Calculated properties

At the optB88-vdW level, CaIrMnSi2 (I-4m2) shows a volume of 16.6 Å³ per atom.
At the DFT-r2SCAN level, Sc4Au3Cd (R-3m) (at 3 GPa) shows a volume of 19.4 Å³ per atom.